Calculated properties

monolayer ZrNCl on a Pt (110) electrode / r2SCAN+rVV10 with HSE06 band edges (remark: this method failed a lab check: a barrier's change between two contacts, against spectra) / electron barrier height 0.20 eV / hole barrier height 2.681 eV
NbCrN/AlGaAs2 (001) Schottky contact / r2SCAN with HSE06 band edges (remark: this method failed its lab check) / electron barrier height 0.77 eV / hole barrier height 0.97 eV
Au3Zn/AlGaN2 (000-1) Schottky contact / r2SCAN with HSE06 band edges (remark: this method failed its lab check) / electron barrier height 2.57 eV / hole barrier height 1.61 eV
MoSi2/Si (111) Schottky contact, with segregated Au / r2SCAN with HSE06 band edges (remark: this method failed its lab check) / electron barrier height 0.84 eV / hole barrier height 0.28 eV
cubic LuMg (110)/orthorhombic MoO3 (100) stack / r2SCAN+rVV10 with HSE06 band edges (remark: this method failed a lab check: a barrier's change between two metals on one substrate) / electron barrier height 0.13 eV / hole barrier height 3.07 eV
Lu3Si5 on Si(111), with segregated Cl / r2SCAN with HSE06 band edges (remark: this method failed its lab check) / electron barrier height 0.37 eV / hole barrier height 0.75 eV
LaRh2/Si (100) Schottky contact / r2SCAN with HSE06 band edges (remark: this method failed its lab check) / electron barrier height 0.52 eV / hole barrier height 0.60 eV
Ta2AlC/AlGaN2 (10-10) Schottky contact / r2SCAN with HSE06 band edges (remark: this method failed its lab check) / electron barrier height 1.95 eV / hole barrier height 2.23 eV
hexagonal NbSi2 (0001)/cubic Cs2TeCl6 (111) stack / r2SCAN+rVV10 with HSE06 band edges (remark: this method failed a lab check: a barrier's change between two metals on one substrate) / electron barrier height 1.05 eV / hole barrier height 2.14 eV
Au (111)–fluorite-structured CaF2 (111) interface / r2SCAN+rVV10 with HSE06 band edges / electron barrier height 4.62 eV
monolayer GeS on NiTe2 / r2SCAN+rVV10 with HSE06 band edges (remark: this method failed a lab check: a barrier's change between two contacts, against spectra) / electron barrier height 1.345 eV / hole barrier height 1.055 eV
PtCoO2 on AlGaN2(000-1) / r2SCAN with HSE06 band edges (remark: this method failed its lab check) / electron barrier height 0.75 eV / hole barrier height 3.44 eV
Ni5Ga3/Si (110) Schottky contact / r2SCAN with HSE06 band edges (remark: this method failed its lab check) / electron barrier height 0.55 eV / hole barrier height 0.57 eV
TiN (001)–ilmenite-structured ZnTiO3 (0001) interface / r2SCAN+rVV10 with HSE06 band edges / electron barrier height 0.87 eV
Re/In2AsP (110) Schottky contact / r2SCAN with HSE06 band edges (remark: this method failed a lab check: a barrier's change between two contacts on one III–V crystal; this method failed a lab check: a barrier's change between two nitrides or other such compounds on Si or Ge) / electron barrier height -0.17 eV / hole barrier height 0.92 eV
Cmcm LaRh(010) on R-3c TeO3(12-32) / r2SCAN+rVV10 with HSE06 band edges (remark: this method failed a lab check: a barrier's change between two metals on one substrate) / electron barrier height -0.31 eV / hole barrier height 3.46 eV
Ni (001)–β-YF3-structured YF3 (010) interface / r2SCAN+rVV10 with HSE06 band edges / electron barrier height 3.60 eV
GaN covered by amorphous Hf0.8Pr0.2O1.9 / r2SCAN with hybrid band edges (remark: a learned potential made the glass; this method failed a lab check: barrier for electrons; 4f levels left out) / electron tunneling barrier 1.887 eV
cubic LaSb (100)/tetragonal TeO2 (101) stack / r2SCAN+rVV10 with HSE06 band edges (remark: this method failed a lab check: a barrier's change between two metals on one substrate) / electron barrier height 0.99 eV / hole barrier height 3.14 eV
NiSi(100)/Si(111) interface with B substituted for Si, 2D concentration of 1.3×10¹⁴ atoms per cm² / DFT (r2SCAN) (remark: a nearly equal site gives another shift; an idealized interface; this method failed its lab check) / electron SBH 0.36 eV / hole barrier height 0.41 eV
MgEr/Si (100) Schottky contact / r2SCAN with HSE06 band edges (remark: this method failed its lab check; 4f levels left out) / electron barrier height 0.05 eV / hole barrier height 1.07 eV
monolayer WSe2 covered by amorphous Si0.6La0.4O1.8 / r2SCAN with hybrid band edges (remark: a learned potential made the glass; this method failed its lab check) / electron tunneling barrier 2.546 eV / hole tunneling barrier 3.045 eV
I4/mcm CuAl2(110) on R-3c GaF3(0001) / r2SCAN+rVV10 with HSE06 band edges (remark: this method failed a lab check: a barrier's change between two metals on one substrate) / electron barrier height 1.40 eV / hole barrier height 6.36 eV
L12-ordered CuAu3 (100)/tetragonal Cs2HgO2 (001) stack / r2SCAN+rVV10 with HSE06 band edges (remark: this method failed a lab check: a barrier's change between two metals on one substrate) / electron barrier height 2.64 eV / hole barrier height 0.77 eV
Pt on ZnO(000-1) / r2SCAN with HSE06 band edges (remark: this method failed its lab check) / electron barrier height 0.56 eV / hole barrier height 1.94 eV [experiment: Pt on ZnO: Schottky barrier for electrons 0.75 eV (300 K)]
Fm-3m Rh2P(110) on Pnma LaCrO3(100) / r2SCAN+rVV10 with HSE06 band edges (remark: this method failed a lab check: a barrier's change between two metals on one substrate) / electron barrier height 2.48 eV / hole barrier height 1.92 eV
body-centered cubic Nb (111)/hexagonal MnTe (0001) stack / r2SCAN+rVV10 with HSE06 band edges (remark: this method failed a lab check: a barrier's change between two metals on one substrate) / electron barrier height 0.98 eV / hole barrier height 0.08 eV
ZrSi/BP (110) Schottky contact / r2SCAN with HSE06 band edges (remark: this method failed a lab check: a barrier's change between two contacts on one III–V crystal; this method failed a lab check: a barrier's change between two nitrides or other such compounds on Si or Ge) / electron barrier height 1.24 eV / hole barrier height 0.71 eV
NiSb/ZnO (000-1) Schottky contact / r2SCAN with HSE06 band edges (remark: this method failed its lab check) / electron barrier height 0.38 eV / hole barrier height 2.12 eV
Na (110)–BN (110) (zinc blende type) interface / r2SCAN+rVV10 with HSE06 band edges / electron barrier height 1.47 eV
tetragonal NbAs (103)/rhombohedral LaAlO3 (11-20) stack / r2SCAN+rVV10 with HSE06 band edges (remark: this method failed a lab check: a barrier's change between two metals on one substrate) / electron barrier height 1.70 eV / hole barrier height 3.54 eV
Ti/Ga2AsSb (001) Schottky contact / r2SCAN with HSE06 band edges (remark: this method failed a lab check: a barrier's change between two contacts on one III–V crystal; this method failed a lab check: a barrier's change between two nitrides or other such compounds on Si or Ge) / electron barrier height -0.01 eV / hole barrier height 0.42 eV